DFT (r2SCAN) run on Hf3ZrO8 in Cmmm, at 5 GPa finished: longest Hf bond length in the first coordination shell = 2.175 angstrom, (V − V0)/V0 = -1.750 %
CHGNet 0.3.0 (machine-learned potential) run on GeSi3O8 in C2/m, No. 12, biaxial ε∥ = -0.5%, (100) plane finished: E_strained − E_unstrained = 0.582 meV/atom, direction-averaged in-plane stress σip (positive for tension) = -2.097 GPa
PET-OMat-S (machine-learned potential) run on CoPtPdNi in P4mm, No. 99 finished: atomic volume = 13.3 Å³ per atom
PET-OMAD-S (machine-learned potential) run on Zn3S2Se in P3m1, No. 156, biaxially strained by +4.5% in the (0001) plane, cell otherwise fixed finished: E_strained − E_unstrained = 39.40 meV/atom, direction-averaged in-plane stress σip (positive for tension) = 6.280 GPa
DFT-PBEsol run on Na3V6N11 in P4bm, No. 100, pressurized to 10 GPa finished: (V − V0)/V0 = -17.16 %
DFT-PBEsol run on TaMo in Pm-3m finished: D(E) averaged from about 0.2 eV below to about 0.2 eV above EF = 0.590 states/eV per atom
PET-OMat-S (machine-learned potential) run on AlNbC2 in P63mc, No. 186 finished: C44 = 65.01 GPa
PET-OMat-S (machine-learned potential) run on ZrTiSi4 in F222, No. 22, pressurized to 2.5 GPa finished: atomic volume = 15.2 Å³ per atom
PBEsol+U run on Al2AsPO8 in I-4 finished: computed VBM–CBM gap = 4.62 eV
Stillinger-Weber (force field) run on Cd3SeTe2 in Imm2, No. 44, in the Hg3SeTe2 lattice finished: polycrystalline shear modulus in the Voigt-Reuss-Hill approximation = 22.89 GPa, Young's modulus E in the Hill approximation = 58.89 GPa, Poisson's ratio (Voigt–Reuss–Hill average) = 0.286, longitudinal acoustic velocity (polycrystalline average) = 3.615 km/s, transverse sound velocity vt of the polycrystalline aggregate = 1.978 km/s, θD^el = 207.3 K
DFT-PBE run on FeCoNi in Imm2, No. 44, biaxially strained by +3% in the (001) plane, cell otherwise fixed finished: computed VBM–CBM gap = 0.00 eV
WC run on Ta5CrC6 in Cmmm, No. 65 finished: D(E) averaged from about 0.4 eV below to about 0.4 eV above EF = 0.316 states/eV per atom, spin polarization near EF = 1.58 %, maximum site-projected spin moment = 1.998 Bohr magnetons